First-principles data

compound	symmetry	case	functional	remark	result
α-cristobalite SiO2(101) with 4.9 single silanols per nm²	-	band of the antisymmetric Ru-C stretch of CH bonded to two C and Ru (one mode per cell) at the reacting site before the step O-Ru(EtCp)* + N2H4 → O-Ru(NHNH2)* + EtCpH (earlier: Ru(EtCp)(dmpd) binds at O-H and loses dmpd as Hdmpd; dmpd = 2,4-dimethylpentadienyl), 1.6 nm² cell	rev-vdW-DF2	-	mean internuclear distance r of the bonds taking part in the stretch 2.096 Å
Si (Fd-3m) with In on 0.781% of the Si sites (3.9×10²⁰ cm⁻³)	-	periodic array of neutral dopants, at the undoped r2SCAN lattice, no spin-orbit coupling	HSE06 on r2SCAN geometries	not checked against measurements	E_VBM − EF 0.156 eV; EC − EF 1.151 eV
OH-terminated amorphous HfO2 (6.7 OH nm⁻²)	-	surface Hf atom (bonded to 6 O, and to N of the adsorbate; 3.2 Å below the adsorbate-free surface's top heavy atom) beside intact adsorbed SiH2(NMe2)2, surface concentration Γ = 0.84 nm⁻²	HSE06 ΔSCF on r2SCAN+rVV10 geometries	its lab check passed, but had no case like this; one small patch, and a learned potential made the glass; less sure for a transition metal in a compound	Hf 4f7/2 BE shift from the substrate signal 0.32 eV
the gas-phase protolysis RuOF4 + (CH3)3CNH2 → RuO((CH3)3CNH)F3 + HF	-	-	ωB97X-D3(BJ)	-	first reactant's reacting Ru–F bond length 1.83 Å; Mayer bond order of the reacting Ru-F bond in the first reactant 0.83; Hirshfeld stockholder charge of the first reactant's ruthenium atom 1.00 e; R_H–N (reacting bond in reactant 2) 1.02 Å; MBO(H–N) for the reacting bond in the second reactant 0.99
NiCp adsorbed on Si-terminated NiSi2(111) precovered with 15.6 Ni per nm²	-	lateral cell area: 1.15 nm²	RPBE//rev-vdW-DF2	the same calculation in rev-vdW-DF2 missed its lab check on clean surfaces	formation energy referenced to solid Ni and gas-phase CH4 and H2 6.03 eV
MgO	Fm-3m	B on Mg's site next to Ga on Mg's site, charge 0, Cs symmetry	HSE06 at r2SCAN's lattice	-	average distance between the defect B atom and 2 neighboring O atoms 1.377 Å
Si(100)-(2×1)-H phase with all dimers doubly occupied as H–Si–Si–H	-	band of the C-C stretch of CH2 bonded to C and Si (mixed with the rock of CH3 bonded to C; wag of CH2 bonded to C and Si; the higher in wavenumber of 2 such; one mode per cell) at the reacting site after the step Si-H* + Si(nPr)Cl3 → Si-Si(nPr)Cl2* + HCl, A_cell = 1.2 nm²	rev-vdW-DF2	the product may have lower forms	harmonic frequency 1050 cm-1
CpIr(COD)* -> (COD)Ir(cyclo[CCHCHCHCH])* + H* on iridium(100)	-	cod: 1,5-cyclooctadiene	r2SCAN+rVV10//rev-vdW-DF2	the same calculation in rev-vdW-DF2 missed its lab check	activation energy from the adsorbed reactant 0.45 eV; energy of the activated complex relative to the reactant in the gas phase -1.76 eV
antipolar orthorhombic (Pbca) Hf0.5Zr0.5O2 doped with 3.12 cat.% Be, charge-compensated by oxygen vacancies on 1.56% of the O sites	-	on a (001) polar-phase template at +2% epitaxial strain, in its own energetically favored orientation, one Zr16Hf15BeO63 quasirandom configuration	r2SCAN+rVV10	-	effective coordination of Be atoms 3.0; average length of bonds to Be 1.567 Å; effective coordination of Hf atoms 6.7; average length of bonds to Hf 2.139 Å; effective coordination of Zr atoms 6.7; average length of bonds to Zr 2.157 Å
AlN(0001), with three F for every four top Al atoms	-	C atom (bonded to 2 H, C and Zn, and to Al of the surface; C-C 1.57 Å, C-Zn 1.96 Å, C-surface Al 2.20 Å) of intact adsorbed ZnEt2, coverage 1.00 per nm²	r2SCAN ΔSCF on r2SCAN+rVV10 geometries	not checked against measurements; the slab has an unscreened polarization field; at best metastable, as a reacted form is lower; a bond of the surface opens	CLS of C 1s relative to C bonded to 2 H, C and Zn in diethylzinc vapour 0.80 eV; ΔBE_initial(C 1s) vs C bonded to 2 H, C and Zn in gas-phase ZnEt2 2.19 eV; final-state (screening) part of the C 1s shift (relative to C bonded to 2 H, C and Zn in gaseous ZnEt2) -1.39 eV
perovskite (SrZrO3)_8 cell with 1 Sr missing and W occupying 1 of the Zr positions	-	most favorable arrangement found, cell and ions relaxed, space group P1, referred to pseudo-cubic axes a ≤ b ≤ c	r2SCAN+rVV10	not checked against measurements	unit-cell edge length a 4.067 Å; b 4.071 Å; cell length c 4.091 Å; unit-cell volume per formula unit (V/Z) 67.72 Å^3; average bond angle at anions shared by neighboring octahedra 158.8 degrees; maximum lattice angle deviation from 90° 0.3 degrees
amorphous indium-gallium oxide (2:1 In:Ga)	-	O atom (neighbours Ga at 1.84 Å (which has 4 O), In at 2.10 Å (5 O), In at 2.11 Å (5 O)), defect-free, melt-quenched sample 8	LAK ΔSCF on r2SCAN geometries	not checked against measurements; a learned potential made the glass	ΔBE(O 1s) relative to the O mean in the defect-free film 0.06 eV
bare anatase TiO2(101)	-	C atom (bonded to 2 F and C; one of 2 alike) of intact adsorbed hexafluorobutadiene, coverage 0.86 per nm²	r2SCAN on r2SCAN+rVV10 geometries	at best metastable, as a reacted form is lower	ground-state Bader charge of C 1.14 e; difference between the highest and lowest initial-state C 1s shifts of like atoms 0.05 eV
HI precursor or reactant on an unpassivated monoclinic ZrO2(-111) surface	-	intact molecule, surface coverage 0.75 nm^-2	r2SCAN+rVV10	not checked against measurements; at best metastable, as a reacted form is lower in r2SCAN+rVV10	binding energy to the surface (negative if bound) -0.53 eV
an extra Au atom in hydrogenated amorphous silicon nitride (SiN:H) with 20% H	-	charge 0, mean over cells' lowest sites	r2SCAN+rVV10 on r2SCAN geometries	not checked against measurements; the glass is a bond-switching model; the guest binds to a flaw of the glass in some cells	dissolution energy relative to bulk Au 2.01 eV; solution energy (atomic Au reference) -1.81 eV
cubic Au (gold)	No. 225	Be_Au defect	RPBE on r2SCAN geometries	not checked against measurements	dissolution energy of Be, referenced to bulk Be 0.37 eV
Pca2_1 ZrO2 (111) slab in vacuum (6 cation layers)	-	P ∥ c, 1 × (OH⁻ at +P, H⁺ at −P), 1 Sr_Zr + 1 V_O per 46 Å² cell, dopants in the +P surface cation layer	r2SCAN on r2SCAN+rVV10 geometries	not checked against measurements; includes a lasting rearrangement of the host	solution energy E_sol referenced to NaCl-type SrO and monoclinic ZrO2 -1.733 eV per Sr
gaseous Mg(NH2)(NEtMe)	-	name: amido(ethylmethylamido)magnesium	G0W0@ωB97X-D3(BJ)//ωB97X-D3(BJ)	not checked against measurements	binding energy of occupied level 2, counted from the highest, with levels of like energy grouped 8.8 eV; binding energy of occupied level 3, counted from the highest, with levels of like energy grouped 10.7 eV; binding energy of occupied level 4, counted from the highest, with levels of like energy grouped 12.3 eV; binding energy of occupied level 5, counted from the highest, with levels of like energy grouped 12.6 eV; binding energy of occupied level 6, counted from the highest, with levels of like energy grouped 13.5 eV; binding energy of occupied level 7, counted from the highest, with levels of like energy grouped 14.2 eV
amorphous InGaZnO_x (In/Ga/Zn molar ratio 3/2/1)	-	Zn atom (bonded to 3 O; to 4 O without the defect; 2.63 Å from the defect) at an O vacancy (charge +2; the missing O was bonded to 1 Ga and 3 Zn; nearest metals Zn at 2.4 Å, Zn at 2.5 Å, Zn at 2.6 Å, Ga at 2.7 Å and In at 3.1 Å)	HSE06 on r2SCAN geometries	such values missed their lab check; a learned potential made the glass	⁶⁷Zn quadrupolar coupling constant C_Q 58.5 MHz
amorphous gallium-zinc oxide (2:1 Ga:Zn)	-	Zn atom (bonded to 5 O at 1.92 to 2.33 Å), defect-free, melt-quenched sample 7	r2SCAN with semicore states	such values missed their lab check; a learned potential made the glass	⁶⁷Zn quadrupolar coupling constant C_Q 27.7 MHz
amorphous indium-zinc oxide (1:5 In:Zn)	-	10 non-hydroxyl O atoms (those within 4 Å of the defect) at interstitial H (charge -1; as a hydroxyl; nearest metals Zn at 2.4 Å, Zn at 2.4 Å, Zn at 2.4 Å, Zn at 2.6 Å and Zn at 2.7 Å)	r2SCAN meta-GGA	not checked against measurements; a learned potential made the glass; metals trap two of the electrons, and in HSE06 such forms are almost never as stable as charge +1; includes a lasting rearrangement of the glass; without the cell's charged background, about 0.2 eV higher per unit of positive charge	average O 1s XPS binding-energy shift (initial-state approximation, referenced to the same atoms without the defect) 0.02 eV
volume diffusion of P in fcc Rh	-	-	DFT (PBEsol)	the same calculation in r2SCAN missed its lab check	relative energy of substitutional P, referenced to the most stable P state there 0.00 eV; relative energy of the substitutional P–vacancy pair on Rh sites, referenced to the most stable P state there 1.72 eV; interstitial or interstitialcy P defect energy, with the most stable P state there as zero 1.43 eV
(111)-oriented CoSi2 with a bare surface ending in the atomic planes Si, Co, Si	-	surface Co atom (bonded to 7 Si, and to Cl of the adsorbate; 0.5 Å below the adsorbate-free surface's top heavy atom; one of 2 alike) beside intact adsorbed SnCl4, surface concentration Γ = 0.91 nm⁻²	r2SCAN ΔSCF on r2SCAN+rVV10 geometries	its lab check passed, but had no case like this; partly dissociated, with a bond stretched by over 18%; its calibration, in a metal, may not carry over; at best metastable, as a reacted form is lower	binding energy of the Co 2p3/2 photoemission line (zero at the Fermi level, calibrated using one measured line) 778.24 eV
monoclinic gallium oxide	-	Ni_Ga defect, octahedrally coordinated Ga site, q = +1, defect density 1e20 cm⁻³, without phonon-carrier scattering, orientation-averaged	HSE06 (partly with r2SCAN force constants) + T-matrix and Boltzmann transport	the same calculation in r2SCAN missed its lab check on dopants that give free carriers; the defect's scattering is probably a little low; the change in the bonds probably reaches beyond the atoms calculated	lattice contribution to the thermal conductivity at 200 K 24.9 W/(m·K); lattice contribution to the thermal conductivity at 400 K 11.2 W/(m·K); lattice contribution to the thermal conductivity at 600 K 7.33 W/(m·K)
4H-SiC	P63mc	Mg on Si's site next to Si on C's site, 4H polytype, charge -1, spin 1/2, on the quasi-cubic site of C and the quasi-cubic site of Si, about C3v symmetry, nucleus: Si with 3 Si at 2.17 Å and 1 Mg at 2.40 Å, part of the defect and with the most spin	HSE06 hybrid DFT	the isotropic part lacks core polarization	smallest-magnitude principal value of the ²⁹Si hyperfine tensor -229 MHz; median-magnitude eigenvalue of A(²⁹Si) -229 MHz; largest-magnitude principal value of the ²⁹Si hyperfine tensor -416 MHz
fluorinated bixbyite In2O3(111), with 3.4 F per nm²	-	reaction In(tfac)2* + F* + Htfac(g) → In(tfac)3* + HF(g) (tfac = trifluoroacetylacetonate) at a top In atom (originally bonded to 3 O and 3 F), 1.78 nm² cell	ωB97M-V//r2SCAN+rVV10	not checked against measurements; a state may be metastable	reaction energy of the ligand's uptake 1.57 eV
amorphous gallium-zinc oxide (5:1 Ga:Zn)	-	Zn atom (bonded to 4 O; 3.04 Å from the defect) at interstitial H (charge +1; as a hydroxyl; nearest metals Ga at 2.4 Å, Ga at 2.5 Å, Ga at 2.5 Å, Zn at 3.0 Å and Ga at 3.1 Å)	HSE06 on r2SCAN geometries	such values missed their lab check; a learned potential made the glass	⁶⁷Zn quadrupolar coupling constant C_Q 16.4 MHz
clean (110) surface of GaAs	-	reaction GeH4(g) → GeH3* + H* (dissociative adsorption; GeH3 goes to the Ga atom and H to the As atom) at two bonded surface atoms (bare Ga and bare As), lateral cell area of 1.35 nm²	transition-state theory on ωB97M-V//r2SCAN+rVV10	r2SCAN+rVV10 missed its lab check on barriers	log10 of the gas-surface reaction rate in s⁻¹ per free site at a reactant gas pressure of 1 Torr and 400 °C -4.7; log10 of the gas-surface reaction rate in s⁻¹ per free site at a reactant gas pressure of 1 Torr and 550 °C -3.1; log10 of the gas-surface reaction rate in s⁻¹ per free site at a reactant gas pressure of 1 Torr and 700 °C -2.0; common logarithm of the rate constant in s⁻¹ for the adsorbed reactant to cross the barrier at 400 °C 2.1; common logarithm of the rate constant in s⁻¹ for the adsorbed reactant to cross the barrier at 550 °C 4.0; common logarithm of the rate constant in s⁻¹ for the adsorbed reactant to cross the barrier at 700 °C 5.3
amorphous GeS2	-	one CH4 molecule, at one cell's bottleneck, in a ring of 12 Ge and 12 S atoms, centred 2.61 Å from the nearest atom of the undisturbed glass, closest contact H to S 2.55 Å, at the transition state	r2SCAN+rVV10	a learned potential made the glass	7th highest harmonic normal-mode frequency of the gas species with the glass network fixed 1310 cm-1; 8th highest harmonic normal-mode frequency of the gas species with the glass network fixed 1310 cm-1; 9th highest harmonic normal-mode frequency of the gas species with the glass network fixed 1300 cm-1; 10th highest harmonic normal-mode frequency of the gas species with the glass network fixed 350 cm-1; 11th highest harmonic normal-mode frequency of the gas species with the glass network fixed 230 cm-1; 12th highest harmonic normal-mode frequency of the gas species with the glass network fixed 170 cm-1
cubic zinc sulfide	-	N_S defect, M_tot = 1 μ_B at q = +2, M_tot = 0 μ_B at q = +1	DD-r2SCAN	it has rearranged away from the named sites; such barriers missed their lab check, and real ones can be far lower	classical activation energy for hole capture at charge +1, from the CC diagram 0.12 eV
gas-phase protolysis Rh(CH2CHCH2)3 + CH3C(O)OH → Rh(CH2CHCH2)2(CH3C(O)O) + CH3CHCH2	-	-	r2SCAN-D4//ωB97X-D3(BJ)	the same calculation in ωB97M-V missed its lab check on activation energies; part of the path wasn't followed, so the barrier may be higher	ΔH‡(298 K) relative to separated reactants on the singlet surface 40.5 kJ/mol
surface reaction MoO(OH)Cl2* + H* → MoOCl2* + H2O* on the Si-terminated Mo5Si3(110) surface	-	-	harmonic transition-state theory on r2SCAN+rVV10//rev-vdW-DF2	the same calculation in rev-vdW-DF2 missed its lab check on barriers; a bond is so stretched that an adsorbate may be little more than its pieces; close to its periodic image, so may depend on the cell's size; the barrier may be far too high, as the path may not begin at the reactant's lowest pose; only an estimate, as no saddle converged	common logarithm of the rate constant of the forward reaction in s⁻¹ per site, at 200 °C and unit coverages -8.6; common logarithm of the rate constant of the forward reaction in s⁻¹ per site, at 300 °C and unit coverages -4.8; common logarithm of the rate constant of the forward reaction in s⁻¹ per site, at 400 °C and unit coverages -2.2